Computed values

r²SCAN run on Cu2SbTe (space group P-6m2) finished: colour CIELAB (L*) = 88, colour CIELAB (a*) = -4, colour CIELAB (b*) = 13, colour CIELAB (C*) = 13
r2SCAN+rVV10 run on BiPdTe (space group P213) finished: colour CIELAB (L*) = 79, colour CIELAB (a*) = 1, colour CIELAB (b*) = -6, colour CIELAB (C*) = 6